{"formula": "Ag4Pt", "sg": "Immm, orthorhombic", "xc": "EAM (force field)", "volume [Å³ per atom]": 16}